DFT results

We ran HSE06 hybrid DFT on a substitutional phosphorus impurity at the nitrogen site (PN) in GaN (charge +1, spin 1/2, about C1 symmetry, nucleus: N with 4 Ga at 1.92 to 1.97 Å, 3.22 Å from the atom with the most spin) and found that its ¹⁴N isotropic hyperfine coupling constant is 6.32 MHz, its ¹⁴N dipolar HFCC A_dip (A∥ = A_iso + 2A_dip) is 5.44 MHz, its ¹⁴N quadrupole coupling constant e²qQ/h is -0.50 MHz, its η is 0.64, its N↑ − N↓ in the atom's Voronoi cell is 0.101 electrons and its integrated s spin density inside the atomic PAW sphere is 0.004 electrons.
When interstitial C in wurtzite AlN (P63mc) (charge +1, spin 1/2, about Cs symmetry, nucleus: N with 4 Al at 1.86 to 1.91 Å, 3.73 Å from the atom with the most spin, mean of 2 alike) is calculated with r²SCAN on HSE06 geometries (remark: in a test radical the isotropic part was over 25% off the all-electron value), the ¹⁴N isotropic hyperfine coupling constant is 4.40 MHz and the ¹⁴N dipolar HFCC A_dip (A∥ = A_iso + 2A_dip) is 0.95 MHz.
We ran HSE06 hybrid DFT on interstitial titanium (Ti_i) in beta-Si3N4 (P63/m, No. 176) (charge 0, spin 1, about Ci symmetry, nucleus: N with 3 Si at 1.73 to 1.74 Å, 3.29 Å from the atom with the most spin, mean of 2 alike) (remark: this charge is never the stable one) and found that its ¹⁴N isotropic hyperfine coupling constant is 2.84 MHz, its ¹⁴N dipolar HFCC A_dip (A∥ = A_iso + 2A_dip) is 0.44 MHz, its ¹⁴N quadrupole coupling constant e²qQ/h is -2.35 MHz, its η is 0.12, its N↑ − N↓ in the atom's Voronoi cell is 0.031 electrons and its integrated s spin density inside the atomic PAW sphere is 0.002 electrons.
When a defect pair of an oxygen vacancy and an oxygen vacancy (VO–VO) in sinoite (Si2N2O) (charge +1, spin 1/2, about Cs symmetry, nucleus: N with 3 Si at 1.70 to 1.75 Å, 1.7 Å from the atom with the most spin, mean of 2 alike) is calculated with PBEsol on HSE06 geometries (remark: this charge is never the stable one), the ¹⁴N isotropic hyperfine coupling constant is 16.4 MHz, the ¹⁴N dipolar HFCC A_dip (A∥ = A_iso + 2A_dip) is 2.81 MHz, the ¹⁴N quadrupole coupling constant e²qQ/h is -2.05 MHz and the N↑ − N↓ in the atom's Voronoi cell is 0.058 electrons.